DFT results

Formula & Symmetry & System & Functional & Remark & Result \\
\hline
isolated neutral C–Hg diatomic system & - & energies in the center-of-mass system, collision at zero impact parameter, lowest state found & scalar-relativistic CCSD(T) & not checked against measurements & distance of closest approach (at 1000 eV) 0.4574 Å; distance of closest approach (at 3000 eV) 0.3031 Å \\
gaseous LaCl2(OiPr) & - & name: dichloro(isopropoxo)lanthanum & r2SCAN-D4//ωB97X-D3(BJ) & not checked against measurements & vertical ionization energy 9.26 eV; adiabatic ionization energy 8.82 eV; vertical electron affinity 1.01 eV; adiabatic electron affinity 1.06 eV; anion vertical detachment energy 1.19 eV \\
Ta & #229 & freestanding 0.23-nm-thick (110)-oriented thin film, 1 monolayer, 300 K, transport along [001] & PBEsol on rescaled r2SCAN geometries & not checked against measurements & ballistic conductance per width 8.00 G₀/nm; ballistic conductance per cross-sectional area 2.67 ×10¹⁵ S/m²; ratio to the bulk's ballistic conductance per area 1.44; ratio to the bulk's conductivity (at the same constant relaxation time) 1.50 \\
CF2 adsorbed on Si(100)-(2×1), with one F on each dimer atom & - & coverage 0.85 per nm², intact & ωB97M-V//r2SCAN+rVV10 & not checked against measurements; at best metastable, as a reacted form is lower in r2SCAN+rVV10 & adsorption energy (negative if bound) -0.35 eV \\
YAG (Y3Al5O12) & - & substitutional As impurity at the Y site (As_Y) & DD-RSH-CAM & the host's gap may be too wide & transition level above valence band (+2/0) 2.81 eV; transition level below conduction band (+2/0) 5.27 eV \\
baddeleyite-type HfO2 & - & substitutional Mn impurity at the Hf site (Mn_Hf), charge 0, spin 3/2, about C1 symmetry, nucleus: Hf with 7 O at 2.05 to 2.27 Å, 3.29 Å from the atom with the most spin & PBEsol on HSE06 geometries & hardly checked against measurements for such a metal; the isotropic part lacks core polarization & isotropic ¹⁷⁷Hf hyperfine coupling a 5.53 MHz; axial ¹⁷⁷Hf hyperfine coupling b (A∥ = a + 2b) 0.39 MHz \\
Cl⁺ fragment ion production via e⁻ + ZrFCl2 → ZrFCl + Cl⁺ + 2e⁻ in the gas phase & - & - & r2SCAN-D4//ωB97X-D3(BJ) & not checked against measurements & thermochemical threshold energy at 0 K 18.38 eV \\
surface reaction CH3CH(CH3)NC(CH3)O_ads → CH3CH(CH2)NC(CH3)O_ads + H_ads on single-crystal Co(0001) & - & - & r2SCAN+rVV10//rev-vdW-DF2 & not checked against measurements & reaction energy (each species adsorbed separately) 0.00 eV \\
the gas-phase reaction cyclo[CH(CH2CH3)CH2CH2CH2CH2] → cyclo[CH2CH2CH2CH2CH] + C2H5 & - & - & a collision-limit estimate on ωB97M-V//PBE0-D3(BJ) with Lindemann falloff & not checked against measurements & log10 of an upper bound on the rate constant in s⁻¹ (300 °C, in 100 Pa of N2) -11.9 \\
acid dissociation C3H5N2⁺ ⇌ C3H4N2 + H⁺ in water & - & ligand, in any protonation state: pyrazole & ωB97M-V/SMD//B3LYP-D4 with no outer waters and a literature proton hydration energy & this method missed its lab check; the method's mean absolute error on like measurements is 3.0 log units & pKa at 25 °C -1.2; standard Gibbs energy of reaction at 25 °C -6.7 kJ/mol \\
reduced-density amorphous InGaZnO4 (ρ = 5.24 g cm⁻³) & - & In atom (with a share of the trapped electrons; neighbours O at 2.20 and 2.57 Å; nearest metal In at 3.46 Å; 2.91 Å from the defect) at interstitial H (charge -1; as a hydroxyl; nearest metals Zn at 2.4 Å, Zn at 2.4 Å, Ga at 2.6 Å, In at 2.9 Å and In at 3.5 Å) & r2SCAN ΔSCF & not checked against measurements; a learned potential made the glass; it may ionize in a larger cell; metals trap two of the electrons, and in HSE06 such forms are almost never as stable as charge +1; without the cell's charged background, about 0.2 eV higher per unit of positive charge & core-level In 3d binding-energy shift (relative to its element's mean in the defect-free film) -0.61 eV \\
gas-phase ion-pair formation e⁻ + ZnEt(NiPr2) → ZnEt⁻ + NiPr2⁺ (rearranged) + e⁻ & - & - & r2SCAN-D4//ωB97X-D3(BJ) & not checked against measurements & thermochemical threshold energy at 0 K 7.44 eV \\
a-Si3N4 surface at coverages of 4.3 nm⁻² for NH2 and 4.3 nm⁻² for NH & - & Si atom (bonded to 2 H and I, and to N of the surface) of intact adsorbed SiH2I2, surface concentration Γ = 0.86 nm⁻² & r2SCAN+rVV10 & one small patch, and a learned potential made the glass; the surface is metastable, as it has a lower form; partly dissociated, with a bond stretched by over 18% & bond length Si-H 1.47 Å; bond length Si-I 2.45 Å; bond length Si-N (to the surface) 1.88 Å; height above the adsorbate-free surface's top heavy atom 0.4 Å \\
amorphous SiO2 with 4.1 OH per nm² & - & reaction O-H* + HfI4 → O-HfI3* + HI at a full inhibitor layer of (dimethylamino)trimethylsilane (bound by SiMe3(NMe2) + H* → SiC3H9* + C2H7N; 2.8 per nm²), less one molecule per cell,, 1.45 nm² cell, gas at 10 Pa & transition-state theory on r2SCAN+rVV10 & not checked against measurements; one patch of a glass that a learned potential made; the slab has a lower form; with estimated vibrations & log10 of the rate constant of desorption of the gaseous product in s⁻¹ (250 °C) 12.1; log10 of the reaction probability per collision (250 °C) -4.5 \\
CH2N* → CH2* + N* on the Al-terminated Al3Ta(110) surface & - & - & optB88-vdW//rev-vdW-DF2 & the same calculation in rev-vdW-DF2 missed its lab check & activation barrier from the adsorbed reactant 1.21 eV \\
NiAl & #221 & tensile loading in the [110] direction, uniaxial stress state & DFT-r2SCAN & - & Young's modulus (at small strain) 223 GPa \\